First-principles data

| compound | case | functional | remark | shortest La–Si bond length, q = +5 [angstrom] | off-centre displacement of the La atom at charge +5 [angstrom] | shortest La–C bond length, q = +4 [angstrom] | off-centre displacement of the La atom at charge +4 [angstrom] | shortest La–Si bond length, q = +3 [angstrom] | off-centre displacement of the La atom at charge +3 [angstrom] |
|---|---|---|---|---|---|---|---|---|---|
| 3C-SiC | lanthanum atom occupying a carbon lattice site | DD-RSH-CAM | this charge state isn't settled | 2.64 | 0.30 | 2.63 | 0.55 | 2.53 | 0.92 |